formula & symmetry & functional & result \\
\hline
Sc2Ni3Rh3 & Pmmm & r2SCAN meta-GGA & bare conduction-electron plasma energy E$_p$ 4.51 eV; lowest principal unscreened plasma frequency 4.27 eV; lowest bulk plasmon energy 10.81 eV; solar absorptance of an opaque sample 39 %; luminous transmittance of a 10 nm thick film 19 %; bandwidth of hyperbolic dispersion 0.00 eV \\
RbNaHg$_4$ & #191 & r2SCAN meta-GGA & bare conduction-electron plasma energy E$_p$ 4.42 eV; lowest principal unscreened plasma frequency 3.81 eV; lowest bulk plasmon energy 1.16 eV; transparency bandwidth above the plasmon resonance 0.09 eV; solar absorptance of an opaque sample 49 %; luminous transmittance of a 10 nm thick film 39 % \\
SrPdPt$_2$ & #166 & r2SCAN meta-GGA & bare conduction-electron plasma energy E$_p$ 3.27 eV; lowest principal unscreened plasma frequency 1.72 eV; negative of the ratio of the real to the imaginary part of the permittivity at 633 nm 0.35; solar absorptance of an opaque sample 38 %; luminous transmittance of a 10 nm thick film 23 %; bandwidth of hyperbolic dispersion 0.00 eV \\
Pd15In4Bi & P4/mmm & r2SCAN meta-GGA & bare conduction-electron plasma energy E$_p$ 3.49 eV; lowest principal unscreened plasma frequency 2.88 eV; negative of the ratio of the real to the imaginary part of the permittivity at 633 nm 0.29; solar absorptance of an opaque sample 36 %; luminous transmittance of a 10 nm thick film 18 %; bandwidth of hyperbolic dispersion 0.00 eV \\
BaAl3Si & I4mm & r2SCAN meta-GGA & bare conduction-electron plasma energy E$_p$ 4.29 eV; lowest principal unscreened plasma frequency 2.68 eV; lowest bulk plasmon energy 12.41 eV; solar absorptance of an opaque sample 42 %; luminous transmittance of a 10 nm thick film 16 %; bandwidth of hyperbolic dispersion 0.00 eV \\
Ta$_5$Ga$_2$As & #69 & r2SCAN meta-GGA & bare conduction-electron plasma energy E$_p$ 2.97 eV; lowest principal unscreened plasma frequency 2.28 eV; lowest bulk plasmon energy 20.72 eV; solar absorptance of an opaque sample 44 %; luminous transmittance of a 10 nm thick film 20 %; bandwidth of hyperbolic dispersion 0.00 eV \\
Sc$_2$Ni$_2$Sn$_3$ & #63 & r2SCAN meta-GGA & bare conduction-electron plasma energy E$_p$ 2.87 eV; lowest principal unscreened plasma frequency 2.62 eV; lowest bulk plasmon energy 14.66 eV; solar absorptance of an opaque sample 46 %; luminous transmittance of a 10 nm thick film 26 %; bandwidth of hyperbolic dispersion 0.00 eV \\
Ru$_2$ZrGa & #225 & r2SCAN meta-GGA & bare conduction-electron plasma energy E$_p$ 4.69 eV; lowest bulk plasmon energy 15.78 eV; solar absorptance of an opaque sample 48 %; luminous transmittance of a 10 nm thick film 20 %; average interband contribution to Im(ε) in the 800–2500 nm range 15 \\